Q: What does LAK on r2SCAN geometries give for an In atom (with a share of the trapped electrons; neighbours O at 2.06, 2.20, 2.27 and 2.54 Å; nearest metal In at 2.88 Å; 1.86 Å from the defect) at an O vacancy (charge 0; the missing O was bonded to 3 In; nearest metals In at 1.9 Å, In at 2.0 Å, In at 2.1 Å, Zn at 2.9 Å and Ga at 3.4 Å) in amorphous InGaZnO4 (cooled at 3 K/ps) (remark: such values missed their lab check, which had only other elements; a learned potential made the glass; the sign means little, as η is near 1)?
A: The quadrupole coupling C_Q of ¹¹⁵In is 306 MHz and the field-gradient asymmetry η is 0.93.